a 6-atom Fe cluster on bare rutile TiO2(110), lowest form found, unreacted with the surface by PBEsol (remark: the same calculation in r2SCAN+rVV10 missed its lab check; depends on the slab's thickness) => per-atom dissociation energy of the supported cluster into isolated adatoms 0.66 eV, binding energy of one atom to the rest of the adsorbed cluster, relative to an isolated adatom (positive if bound) 1.19 eV, energy per atom above the bulk-metal reference 1.64 eV, Eb = (E_slab + n E_atom − E_cluster/slab)/n 4.02 eV, fragmentation energy into adsorbed clusters of 4 and 2 atoms 1.77 eV, fragmentation energy into adsorbed clusters of 3 and 3 atoms 1.98 eV
4-atom Mg cluster on CH3-covered Si(111) with full coverage of one CH3 on each top-layer Si atom, lowest-lying isomer found, unreacted with the support by rev-vdW-DF2 (remark: the same calculation in r2SCAN+rVV10 missed its lab check) => per-atom dissociation energy of the supported cluster into isolated adatoms 0.23 eV, binding energy of one atom to the rest of the adsorbed cluster, relative to an isolated adatom (positive if bound) 0.56 eV, energy per atom above the bulk-metal reference 1.02 eV, Eb = (E_slab + n E_atom − E_cluster/slab)/n 0.35 eV, fragmentation energy into adsorbed clusters of 2 and 2 atoms 0.77 eV
2-atom Pd nucleus on a Ti(0001) substrate, lowest-lying isomer found, unreacted with the support by PBEsol (remark: the same calculation in r2SCAN+rVV10 missed its lab check; the program warned about an electronic state; the slab's magnetism may be an artefact) => per-atom dissociation energy of the supported cluster into isolated adatoms 0.00 eV, binding energy of one atom to the rest of the adsorbed cluster, relative to an isolated adatom (positive if bound) 0.01 eV, energy per atom above the bulk-metal reference -1.00 eV, Eb = (E_slab + n E_atom − E_cluster/slab)/n 5.44 eV
Mn3 cluster on freestanding monolayer MoS2 with one in 16 top S atoms missing, lowest-lying isomer found, unreacted with the support by PBEsol (remark: the same calculation in r2SCAN+rVV10 missed its lab check; each separated part has a vacancy of its own; rests on an intact structure that is metastable against reacting with the surface; the flat form isn't level) => per-atom dissociation energy of the supported cluster into isolated adatoms -0.83 eV, binding energy of one atom to the rest of the adsorbed cluster, relative to an isolated adatom (positive if bound) -0.68 eV
Re_6 on θ-TaN(0001) terminated by 1 ML NH at the next N sites, lowest-lying isomer found, unreacted with the support by RPBE (remark: the same calculation in r2SCAN+rVV10 missed its lab check; a lower flat form between the capping groups may have been missed; rests on an intact structure that is metastable against reacting with the surface; an idealized termination) => per-atom dissociation energy of the supported cluster into isolated adatoms 1.87 eV, energy per atom above the bulk-metal reference 2.90 eV, Eb = (E_slab + n E_atom − E_cluster/slab)/n 4.15 eV, fragmentation energy into adsorbed clusters of 4 and 2 atoms 3.49 eV, fragmentation energy into adsorbed clusters of 3 and 3 atoms 2.16 eV
adsorbed gold cluster of 6 atoms on single-layer MoSe2, lowest-lying isomer found, unreacted with the support by r²SCAN+rVV10 (remark: this method missed its lab check; the flat form isn't level) => per-atom dissociation energy of the supported cluster into isolated adatoms 1.46 eV, energy per atom above the bulk-metal reference 1.32 eV, Eb = (E_slab + n E_atom − E_cluster/slab)/n 2.50 eV, fragmentation energy into adsorbed clusters of 4 and 2 atoms 1.87 eV, fragmentation energy into adsorbed clusters of 3 and 3 atoms 2.65 eV
Ta_2 on bare Ge(100)-p(2×2) with tilted (buckled) dimers, lowest-energy configuration found, surface reaction allowed by rev-vdW-DF2 (remark: the same calculation in r2SCAN+rVV10 missed its lab check; may include a change of the surface itself; an atom lies within the surface; the lowest form lies wholly beneath the top layer; it reacts with the surface, and a lower structure may well be missing) => per-atom dissociation energy of the supported cluster into isolated adatoms -0.15 eV
a 5-atom Pd cluster on bare wurtzite ZnO(10-10), lowest form found, unreacted with the surface by PBEsol (remark: the same calculation in r2SCAN+rVV10 missed its lab check) => per-atom dissociation energy of the supported cluster into isolated adatoms 0.98 eV, binding energy of one atom to the rest of the adsorbed cluster, relative to an isolated adatom (positive if bound) 1.41 eV, energy per atom above the bulk-metal reference 1.39 eV, Eb = (E_slab + n E_atom − E_cluster/slab)/n 3.05 eV, fragmentation energy into adsorbed clusters of 3 and 2 atoms 2.16 eV
clean W-terminated WC(0001) surface with an adsorbed Re_6 cluster, lowest-lying isomer found, unreacted with the support by r²SCAN+rVV10 (remark: this method missed its lab check) => per-atom dissociation energy of the supported cluster into isolated adatoms 0.60 eV, binding energy of one atom to the rest of the adsorbed cluster, relative to an isolated adatom (positive if bound) 1.36 eV, energy per atom above the bulk-metal reference 1.09 eV, Eb = (E_slab + n E_atom − E_cluster/slab)/n 6.87 eV, fragmentation energy into adsorbed clusters of 4 and 2 atoms 2.08 eV, fragmentation energy into adsorbed clusters of 3 and 3 atoms 2.35 eV
6-atom Ta nucleus on a Pt(111) substrate, lowest-lying isomer found, unreacted with the support by PBEsol (remark: the same calculation in r2SCAN+rVV10 missed its lab check; a larger cell may hold a lower, longer shape; rests on an intact structure that is metastable against reacting with the surface) => per-atom dissociation energy of the supported cluster into isolated adatoms -0.35 eV, binding energy of one atom to the rest of the adsorbed cluster, relative to an isolated adatom (positive if bound) -0.34 eV, energy per atom above the bulk-metal reference 0.56 eV, Eb = (E_slab + n E_atom − E_cluster/slab)/n 8.37 eV, fragmentation energy into adsorbed clusters of 4 and 2 atoms 0.28 eV, fragmentation energy into adsorbed clusters of 3 and 3 atoms 0.62 eV
a 2-atom Fe cluster on α-cristobalite SiO2(101) with 4.9 single silanols per nm², lowest form found, unreacted with the surface by HSE06+D3(BJ)//r²SCAN+rVV10 (remark: the same calculation in r2SCAN+rVV10 missed its lab check; rests on an intact structure that is metastable against reacting with the surface) => per-atom dissociation energy of the supported cluster into isolated adatoms 0.23 eV, binding energy of one atom to the rest of the adsorbed cluster, relative to an isolated adatom (positive if bound) 0.47 eV, Eb = (E_slab + n E_atom − E_cluster/slab)/n 0.81 eV
Ni_2 cluster on the clean InP(110) surface, lowest-energy configuration found, surface reaction allowed by r²SCAN+rVV10 (remark: this method missed its lab check; an atom lies within the surface; includes the cost of raising sunken adatoms to the surface; it reacts with the surface, and a lower structure may well be missing) => per-atom dissociation energy of the supported cluster into isolated adatoms 0.51 eV
Zn_3 cluster on the clean TaC(100) surface, lowest-lying isomer found, unreacted with the support by PBEsol (remark: the same calculation in r2SCAN+rVV10 missed its lab check) => per-atom dissociation energy of the supported cluster into isolated adatoms 0.46 eV, binding energy of one atom to the rest of the adsorbed cluster, relative to an isolated adatom (positive if bound) 0.78 eV, energy per atom above the bulk-metal reference 0.46 eV, Eb = (E_slab + n E_atom − E_cluster/slab)/n 1.12 eV
a 4-atom Rh cluster on bare α-MoO3(010), lowest form found, unreacted with the surface by HSE06+D3(BJ)//r²SCAN+rVV10 (remark: the same calculation in r2SCAN+rVV10 missed its lab check; an atom lies within the surface) => per-atom dissociation energy of the supported cluster into isolated adatoms 0.30 eV, Eb = (E_slab + n E_atom − E_cluster/slab)/n 3.21 eV
supported 3-atom Pt cluster on hydroxylated m-HfO2(-111) bearing 2.3 terminal and 2.3 bridging OH groups per square nanometre, lowest-lying isomer found, unreacted with the support by rev-vdW-DF2 (remark: the same calculation in r2SCAN+rVV10 missed its lab check) => per-atom dissociation energy of the supported cluster into isolated adatoms 0.21 eV, energy per atom above the bulk-metal reference 1.94 eV
3-atom gold cluster on the bare (0001) face of β-Si3N4, lowest-lying isomer found, unreacted with the support by PBEsol (remark: the same calculation in r2SCAN+rVV10 missed its lab check; the surface is metastable, as it has a lower form; the flat form isn't level) => per-atom dissociation energy of the supported cluster into isolated adatoms 0.50 eV, binding energy of one atom to the rest of the adsorbed cluster, relative to an isolated adatom (positive if bound) 0.66 eV